Computed values

With DFT-PBEsol, we obtain for the band of the O-H stretch of OH bonded to Si (the lower in wavenumber of 2 such; one mode per cell) at the reacting site after the step Zn-O-H* + HfCl4 → Zn-O-HfCl3* + HCl (earlier: ZnMe2 binds at O-H and loses Me as CH4, then H2O replaces the grafted group's Me with OH, releasing CH4) on α-cristobalite SiO2(101) with a single-silanol density of 4.9 nm⁻² (A_cell = 1.6 nm²) (remark: such values missed their lab check in r2SCAN+rVV10; the product may have lower forms) a harmonic frequency of 3611 1/cm.